DFT results

PBE0@PBE run on BiSbS3, sheet finished: ionization energy = 6.62 eV
HSE06@PBE run on Bi2 Ge1 Te4, 2D sheet, uniaxial strain εyy = -0.5%, y in-plane and ⊥ shortest lattice vector (remark: doubtful) finished: ionization energy = 4.84 eV